Simulation summary

With ωB97M-V//ωB97X-D3(BJ), we obtain for the gas-phase ion-pair formation e⁻ + FeBr(CO)2 → Fe(CO)2⁺ + Br⁻ + e⁻ (remark: not checked against measurements; a ground state's spin is unsure) a thermochemical threshold at 0 K of 6.71 eV.
With transition-state theory on HSE06-D3(BJ)//r²SCAN+rVV10, we obtain for the reaction O-[C3H9Si]* + Hf(NEtMe)4 → O-Hf(NEtMe)3* + [C3H9Si]NEtMe (Hf(NEtMe)4 = tetrakis(ethylmethylamido)hafnium) at a full inhibitor layer of (dimethylamino)trimethylsilane (bound by SiMe3(NMe2) + H* → SiC3H9* + C2H7N; 2.5 per nm²), less one molecule per cell, on OH-terminated amorphous HfO₂ (6.7 OH nm⁻²) (lateral cell area 1.19 nm², under 10 Pa of gas) (remark: not checked against measurements; crowded by its periodic images; one patch of a glass that a learned potential made; other bonds change too; with estimated vibrations) a log k (base 10, k in s⁻¹) for the surface reaction from the adsorbed state at 250 °C of -6.6.
With RPBE//rev-vdW-DF2, we obtain for the reaction O3* → O2* + O* on Ir(111) precovered with 9.7 O per nm² (1.03 nm² cell) (remark: not checked against measurements; the layer rearranges into a higher form than its reference, and a lower one may exist; it may split as it lands; the search may have missed a lower arrangement of the layer) a surface reaction energy ΔE, each adsorbate in its own cell of -0.82 eV.
Calculations on an O atom (bonded to 1 Ga at 1.80 Å and 2 Zn at 1.98 to 2.00 Å; 3.3 Å from the defect's centre; 1.2 Å into the amorphous InGaZnO4 from the interface) at an O vacancy with added N (charge +3; spin moment 2 μB; 2.7 Å into the amorphous InGaZnO4 from the interface) in a stack of Al₂O₃ on InGaZnO₄ (both amorphous) with r²SCAN ΔSCF on HSE06 geometries (remark: atoms' shifts narrowly missed their lab check; one small model of the interface; the mean of any spin-split line; includes a wider rearrangement of the stack; atoms move off their sites) yield an O 1s BE shift (reference: mean peak position inside the amorphous InGaZnO₄, defect absent) of 1.09 eV.
Calculations on MoOF4 adsorbed on wurtzite CoO(0001) with 5.7 bridging OH per nm² (a model of cobalt's native oxide) (1.40 nm² cell) with r²SCAN+rVV10 (remark: includes a rearrangement of the surface) yield a minimum interatomic distance between Mo of the adsorbed molecule and O of the substrate surface of 1.78 angstrom, a minimum interatomic distance between O of the adsorbed molecule and Co of the substrate surface of 1.92 angstrom, a minimum interatomic distance between F of the adsorbed molecule and Co of the substrate surface of 1.94 angstrom, a maximum adsorption-induced Mo–F bond stretching in the molecule of 12 % and a sum of the Bader net atomic charges over the adsorbed molecule of -0.69 e.
Calculations on an In atom (bonded to 6 O; 3.82 Å from the defect) at interstitial H (charge -1; as H on metal; nearest metals In at 1.8 Å, In at 1.9 Å, In at 2.6 Å, Zn at 3.2 Å and In at 3.6 Å) in amorphous InGaZnO₄ cooled from the melt at 270 K/ps with r2SCAN meta-GGA (remark: such values missed their lab check, which had only other elements; a learned potential made the glass; usually not the lowest form at this charge) yield an indium-115 quadrupolar coupling C_Q of -183 MHz and a quadrupole asymmetry parameter η of 0.56.
Calculations on MoO2Cl2 adsorbed on a full inhibitor layer of ethanol (bound by EtOH + OH* → C2H5O* + H2O; 4.7 per nm²), less one molecule per cell, on amorphous Ta2O5 with 4.7 OH per nm² (1.27 nm² cell) with transition-state theory on r²SCAN+rVV10 (remark: not checked against measurements; one patch of a glass that a learned potential made; the slab has a lower form; with estimated vibrations) yield an Arrhenius desorption activation energy of the intact molecule at 400 °C of 1.20 eV, a log10 of the pre-exponential factor for molecular desorption in s⁻¹ at 400 °C of 18.8, a lg(k_des/s⁻¹), molecular desorption, T = 250 °C of 7.3, a lg(k_des/s⁻¹), molecular desorption, T = 400 °C of 9.9 and a lg(k_des/s⁻¹), molecular desorption, T = 550 °C of 11.5.
Calculations on C54 TiSi₂ (top-surface normal (010), J ∥ [100], single crystal, p = 0, cell setting a < b < c) with r²SCAN + a Boltzmann size-effect model (remark: not checked against measurements; its bulk resistivity comes from a calculation that missed its lab check) yield an electrical resistivity as a 5 nm thin film at 295 K of 19.1 μΩ·cm, an electrical resistivity as a 10 nm thin film at 295 K of 14.9 μΩ·cm and an electrical resistivity as a 20 nm thin film at 295 K of 12.6 μΩ·cm.
Calculations on the product complex of the gas-phase silylation Ni(CH2CHCH2)Cp + SiH4 → Ni(SiH3)Cp + CH3CHCH2 (multiplicity = 1) with ωB97X-D3(BJ) yield a d(H–C) for the bond formed by the reaction of 1.10 angstrom and a MBO of the H–C bond that forms in the reaction of 0.96.
Calculations on a C atom (in C14H17Ru; bonded to 3 H and C; one of 2 alike) of reacted Ru(EtCp)2 (split into C14H17Ru (on Al and Ru) and H (on Ru)) on pristine RuAl (110) facet (coverage 1.00 × 10¹⁴ cm⁻²) with PBEsol ΔSCF on r²SCAN+rVV10 geometries (remark: its lab check passed, but had no case like this; other products may be lower; the hole is probably overscreened in this small cell) yield a binding energy of the C 1s photoemission line (zero at the Fermi level, calibrated using one measured line) of 285.10 eV.
With r²SCAN+rVV10, we obtain for a full inhibitor layer of 1,2-ethanedithiol (bound by ethanedithiol → C2H5S2* + ½ H2) on clean Cu(111) (1.48 nm² supercell, coverage of 6.1 molecules/nm²) a largest gap diameter with the least tightly bound molecule missing of 2.8 angstrom, a fractional surface coverage by the molecules' van der Waals spheres of 0.98, a widest opening diameter of 0.4 angstrom and a mean height of the topmost atoms of the molecules above the surface of 6.1 angstrom.
Calculations on polar orthorhombic (Pca21) HfO2 with Y on 12.5% of the cation sites and compensating vacancies on 3.12% of the O sites, with the dopants clustered on neighbouring sites (stress-free, Hf28Y4O62 cell, single domain, axis 1 the long one and 3 along the polarization as counted from fluorite) with DFT-LDA (remark: not checked against measurements; functionals disagree widely) yield a piezoelectric charge constant d33 of -0.1 pm/V and an effective d33,f of a film clamped by its substrate, along c of -0.63 pm/V.
With PBEsol ΔSCF on r²SCAN+rVV10 geometries, we obtain for an O atom (in C2H8GaHfO3; bonded to H, Hf and Ga) of the adsorbed product of the step Hf-O-H* + GaMe3 → Hf-O-GaMe2* + CH4 (earlier: HfCl4 binds at O-H and loses Cl as HCl, then H2O replaces the grafted group's Cl with OH, releasing HCl (three times)) on (101) surface of α-cristobalite SiO₂ with a single-silanol density of 4.9 nm⁻² (coverage 0.61 × 10¹⁴ cm⁻²) (remark: its lab check passed, but had no case like this; the product may have lower forms) a binding energy Eb of the oxygen 1s level with respect to the vacuum level of the surface without adsorbates (calibrated to one measured line) of 538.26 eV and a ΔBE(O 1s) vs. the substrate peak of 0.32 eV.
With transition-state theory on r²SCAN+rVV10, we obtain for HfCl4 adsorbed on a full inhibitor layer of aniline (bound by aniline + OH* → C6H6N* + H2O; 4.2 per nm²), less one molecule per cell, on Cu₂O(100) slab with 5.6 bridge-bonded OH per nm² (native Cu oxide model) (1.43 nm² of surface per supercell) (remark: not checked against measurements; with estimated vibrations) an Arrhenius desorption activation energy of the intact molecule at 250 °C of 1.39 eV, a log10 of the pre-exponential factor for molecular desorption in s⁻¹ at 250 °C of 17.2, a lg(k_des/s⁻¹), molecular desorption, T = 150 °C of 0.7, a lg(k_des/s⁻¹), molecular desorption, T = 250 °C of 3.9 and a lg(k_des/s⁻¹), molecular desorption, T = 350 °C of 6.0.
With DFT (PBEsol), we obtain for a 5-atom copper cluster adsorbed on the (2×1)-reconstructed Si(100) surface passivated by one NH₂ and one H per dimer, with all NH₂ aligned on one side of the row (lowest-energy geometry found, no chemical reaction with the support) (remark: the same calculation in r2SCAN+rVV10 missed its lab check; may include a change of the surface itself; an atom lies within the surface; rests on an intact structure that is metastable against reacting with the surface) a formation energy per atom with respect to bulk metal of 0.95 eV, a cluster binding energy per atom with respect to atoms in vacuum (> 0 if bound) of 3.12 eV and a fragmentation energy, N → 3 + 2 atoms, both fragments adsorbed of 0.74 eV.
Calculations on an iron dopant on a carbon site (Fe(C)) in 4H-SiC (4H phase, quasicubic C site, +2 charge state, spin moment 2 μB, Fe displaced from the lattice site, without scattering by free carriers, defect density 1e20 cm⁻³, direction-averaged) with r²SCAN + T-matrix and Boltzmann transport (remark: this method missed its lab check on dopants that give free carriers; the defect's scattering is probably a little low; leaves out scattering by the defect's spin or reorientation; may not be converged in the phonon mesh) yield a κ_lat(200 K) of 268 W/m-K, a κ_lat(400 K) of 116 W/m-K and a κ_lat(600 K) of 80.0 W/m-K.